First-principles data

formula  space group  theory  result
VNbS3  P-1, triclinic  r²SCAN+rVV10  formation energy from the elements -1.4 eV/atom
MoBa2N2  R-3, rhombohedral  r²SCAN+rVV10  D_calc 4.47 g/cc; decomposition energy ΔEd (compound minus competing phases) 152 meV/atom; cohesive energy 4.76 eV/atom; total density of states (TDOS) at EF 0.52 per eV per atom